- the reaction CH3C(C)CH* → CH3CC* + CH* on Ru(10-11): harmonic transition-state theory on r2SCAN+rVV10//rev-vdW-DF2 (remark: the same calculation in rev-vdW-DF2 missed its lab check on barriers) log10 of the rate constant of the forward reaction in s⁻¹ at 200 °C 6.6, log10 of the rate constant of the forward reaction in s⁻¹ at 300 °C 7.7, log10 of the rate constant of the forward reaction in s⁻¹ at 400 °C 8.5, log₁₀(k_−1/s⁻¹), reverse step, per site with θ = 1 for each reacting adsorbate, T = 300 °C 0.7
- amorphous Ga-Zn oxide (Ga:Zn = 2:1), O atom (bonded to 2 Ga and 1 Zn; 2.70 Å from the defect) at an O vacancy holding one H (charge -1; as H on metal; the missing O was bonded to 2 Ga and 1 Zn; nearest metals Ga at 1.3 Å, Ga at 2.0 Å, Zn at 2.1 Å, Ga at 3.1 Å and Ga at 3.3 Å): r2SCAN (remark: such values missed their lab check; a learned potential made the glass; metals trap two of the electrons, and in HSE06 such forms are almost never as stable as charge +1) ¹⁷O C_Q 4.95 MHz, asymmetry parameter η of the electric field gradient tensor 0.44
- BuOH adsorbed on TiN(111), with a full layer of NH in the places of the next N, intact molecule, surface coverage 1.08 nm^-2: r2SCAN+rVV10 (remark: not checked against measurements; an idealized termination) adsorption energy, defined as E(adsorbate/surface) − E(surface) − E(free adsorbate) -0.65 eV
- pair of neutral O and Cr atoms in vacuum, lowest-energy state found, with respect to the isolated atoms: scalar-relativistic ωB97M-V (remark: not checked against measurements) pair interaction energy at an interatomic distance of 0.9 Å 34.97 eV, pair interaction energy at an interatomic distance of 1 Å 18.71 eV, pair interaction energy at an interatomic distance of 1.1 Å 8.593 eV, pair interaction energy at an interatomic distance of 1.2 Å 2.444 eV, pair interaction energy at an interatomic distance of 1.3 Å -1.053 eV, pair interaction energy at an interatomic distance of 1.4 Å -3.111 eV
- amorphous Al<sub>2</sub>O<sub>3</sub> (7.2 OH per nm²) with Mo(NtBu)2(NMe2)2 chemisorbed at a surface O-H site as O-Mo(NtBu)2(NMe2)* after loss of one dimethylamine molecule, reaction Mo(NtBu)2(NMe2)* + H2 → MoH(NtBu)2* + HNMe2, slab cell with a surface area of 2.22 nm²: r2SCAN+rVV10 (remark: one patch of a glass that a learned potential made; the precursor's own reaction is doubtful; the slab has a lower form) newly formed Mo-H bond length in the product 1.73 Å
- surface reaction H<sub>2</sub>O_ads + I_ads → HI_ads + OH_ads on Ru/Si-terminated CsCl-structure RuSi(110): harmonic transition-state theory on RPBE//rev-vdW-DF2 log₁₀(k<sub>1</sub>/s⁻¹), forward step, per site with θ = 1 for each adsorbed reactant, T = 200 °C 1.2, log₁₀(k<sub>1</sub>/s⁻¹), forward step, per site with θ = 1 for each adsorbed reactant, T = 300 °C 2.9, log₁₀(k<sub>1</sub>/s⁻¹), forward step, per site with θ = 1 for each adsorbed reactant, T = 400 °C 4.2, log₁₀(k_−1/s⁻¹), reverse step, per site with θ = 1 for each reacting adsorbate, T = 300 °C 10.8
- O vacancy in amorphous In–Ga–Zn–O with a cation ratio In:Ga:Zn of 4:1:1, mean over 5 sampled sites with 2 In + 1 Ga around O, Fermi level at the conduction band bottom, relative to ½O<sub>2</sub>: HSE06 (remark: a learned potential made the glass; not checked against measurements) defect formation energy E^f[X^q] for q = +2 2.31 eV
- Si (Fd-3m), In on Si's site at the perfect screw dislocation, Burgers vector 1/2⟨110⟩, line along ⟨110⟩, core structure: glide set, reconstructed with a double period, one defect per 15.4 Å of line: r2SCAN (remark: this method missed its lab check) binding energy to the dislocation (positive = attractive) at a Fermi level 0.21 eV above the VBM 0.59 eV, binding energy to the dislocation (positive = attractive) at a Fermi level 0.57 eV above the VBM 0.54 eV
- the reaction CpH* → (Cp)* + H* on Rh(111) precovered with 7.9 CO per nm², 1.01 nm² cell: r2SCAN+rVV10//rev-vdW-DF2 (remark: not checked against measurements; the slab's lower magnetic state isn't used) Δ<sub>r</sub>E for separately adsorbed species -0.58 eV
- Os (osmium) (P6<sub>3</sub>/mmc, #194), isolated 1.19 nm thick (10-10) slab, 10 atomic layers thick, both Os surface layers 0.79 Å above the subsurface layer as cut, current in the [1-210] direction at 300 K: PBEsol + non-self-consistent spin-orbit coupling on rescaled r2SCAN geometries (remark: not checked against measurements; functionals differ widely on its moments) width-normalised Sharvin conductance G<sub>Sh</sub>/W 18.4 G₀/nm, area-normalized ballistic conductance 1.20 ×10¹⁵ S/m², ballistic conductance per area normalized to the bulk value 1.07, ratio of electrical conductivity to that of the bulk for a common constant relaxation time 0.739
- Si<sub>2</sub>CN<sub>4</sub> (silicon carbodiimide nitride) (Aea2, #41), As replacing C: r2SCAN with HSE06 band edges + a polaron self-interaction correction (remark: this method missed its lab check on levels) ZPL energy for electron capture by the 0 charge state 3.24 eV, structural relaxation energy after a defect of charge 0 captures an electron 0.71 eV, average phonon energy for electron capture in charge state 0 94 meV, S (Huang–Rhys, lower bound) for e⁻ capture at q = 0 7.5, classical activation energy for non-radiative electron capture by a centre of charge 0 2.28 eV, emission FWHM at 300 K for electron capture in charge state 0 0.62 eV
- free-standing 2H-WSe<sub>2</sub> monolayer with Au at the W site: rev-vdW-DF2 (remark: such values missed their lab check) charge-state transition level (-1/-2) referenced to the VBM 1.95 eV, charge-state transition level (-1/-2) under the CBM -0.35 eV, ε(-1/-2) vs. vacuum -3.36 eV
- polar Pca2₁ HfO<sub>2</sub> with cation-site fractions of 6.25% La and 3.12% W, unstressed, one Hf<sub>29</sub>La<sub>2</sub>WO<sub>64</sub> SQS, +P to −P along the lowest unconstrained path located, 32 f.u. switched: r2SCAN+rVV10 transition-state volume per cation 33.97 Å³, calculated energy gap (at the transition state) 3.27 eV
- alpha-antimony(III) telluride, Sn replacing Sb: DD-RSH-CAM + a hydrogenic model with r2SCAN's band mass (remark: an unsure finite-size correction; spin-orbit coupling matters here, and is left out; this method missed its lab check) charge-state transition level (0/-1) referenced to the VBM 0.00 eV, charge-state transition level (0/-1) under the CBM 0.28 eV
- In-Zn-O in the amorphous phase (In:Zn at. ratio 1:5), O atom (bonded to 4 Zn; 3.36 Å from the defect) at an O vacancy (charge 0; the missing O was bonded to 4 Zn; nearest metals Zn at 1.4 Å, Zn at 1.7 Å, Zn at 2.1 Å, Zn at 2.5 Å and Zn at 3.6 Å): r2SCAN (remark: not checked against measurements; a learned potential made the glass; with the core hole its sign may differ) initial-state O 1s core-level binding energy shift relative to the O average in the defect-free film -0.20 eV, O 1s BE shift (initial state only, same atom, defective minus pristine) -0.26 eV
- gas-phase dissociative electron attachment e⁻ + Al(acac) → Al + acac⁻, acac: acetylacetonato: ωB97M-V//ωB97X-D3(BJ) (remark: not checked against measurements) 0 K thermochemical threshold energy 2.50 eV